Computed values

r²SCAN molecular dynamics gives the recoil ejection of HfF4 from the surface of amorphous HfO2 with 6.7 OH per nm², then modified (OH replaced by F: 6.7 per nm²) (kick along the outward normal to the group HfF4 as a whole with ligands that it shared with its neighbours, which has 2 Hf-O and 3 F-Hf bonds to the surface and whose Hf lies 1.90 Å below the highest atom, 1.19 nm² cell at 0 K) (remark: not checked against measurements; may be off, as the trajectory didn't conserve energy well; a learned potential made the glass) an outward E$_{kin}$ of HfF$_4$ after escape (estimate for 11.78 eV recoil) of 0.03 eV.